Calculated properties

crystal	system	method	nearest-neighbour P_ads–Ru_surf distance [Å]	internal F-P bond length of the adsorbate [Å]
PF3 on O/Ru(0001) at an O precoverage of 7.5 atoms/nm²	A = 1.59 nm²	rev-vdW-DF2	2.26	1.57